r2SCAN run on ordered Sn0.2Si0.8C (Cm, no. 8) finished: lattice constant a = 10.53 Å, lattice constant b = 3.168 Å, lattice constant c = 7.787 Å
PBEsol run on SnNi2Zr2 (P42/mnm, no. 136) finished: density of states within about 0.4 eV of the Fermi level = 0.569 states/eV per atom
PBEsol run on Bi2Si3O9 (P63/m), W substituting for Si, 1 in 6 finished: substitution energy = 5.1 eV
HSE06 run on Ga4B2N4AsP (Cm, no. 8) finished: density = 5.408 g/cm³, mean distance to the nearest neighbour = 1.793 Å, lattice constant a = 5.716 Å, lattice constant b = 9.322 Å, lattice constant c = 5.716 Å, β of the conventional cell = 111.2 °
r2SCAN run on Ga5AlP5As (P1), Si substituting for P (site 5 of 5), 1 in 10 finished: computed widest gap near the Fermi level = 0.444 eV, computed gap between filled and empty levels = 0.000 eV
rMS-RPBEl run on Al4NiPt4Ru3 (Cm, no. 8), neutral Al monovacancy (next to 3 Al, 4 Pt and 3 Ru), relative to the pure elements, supercell of 36 atoms (remark: doubtful: it includes the strain energy of another functional's geometry) finished: formation energy = 1.5 eV
PET-OMat-S (machine-learned potential) run on Al10PtNiTi2 (I4/mmm, no. 139) finished: volume = 16 Å³/atom
HSE06 run on V12RuGe3 (Pmmm) finished: density of states within about 0.4 eV of the Fermi level = 0.663 states/eV per atom
RPA@r2SCAN run on NiNbMn2Ta2 (C2/m, no. 12) finished: energy of mixing from Ta2Nb3Ni and Ta2Mn3Ni in the R-3m structure = 27.61 meV/atom
rVV10 run on ordered In0.75Ga0.25Se0.75S0.25 (Pmc21, no. 26) finished: volume = 29 Å³/atom
HISS run on Cu3RhMg4 (P4/mmm, no. 123), neutral interstitial H, 32 atoms/cell finished: density of states within about 0.4 eV of the Fermi level = 0.300 states/eV per atom
PBEsol run on Al3ZnLa3Si2 (P-62m, no. 189) (remark: without LO-TO splitting) finished: highest zone-center phonon frequency = 275 cm-1
optB88-vdW run on TaCs2Br2Cl2I2 (Fmmm, no. 69) finished: volume = 36 Å³/atom
r2SCAN+D3(BJ)-ATM run on YScO3 (R3), neutral O vacancy (site 2 of 2), 30-atom cell, from the pure elements finished: formation energy = 7.1 eV
r2SCAN run on Ga3Tl6ZrHf2 (Fmmm, no. 69) finished: volume = 22 Å³/atom
PBEsol run on TiWMn4 (F-43m), neutral H interstitial, 24-atom cell, from the pure elements finished: formation energy = 0.1 eV